Computed values

Al5P4As (Cm) was studied in MACE-MPA-0 (machine-learned potential), where its incompressibility equals 95 GPa.

GaInSe<sub>2</sub> (#51) was studied in PET-MAD-S 1.6+D3(BJ) (machine-learned potential), where its incompressibility equals 30 GPa.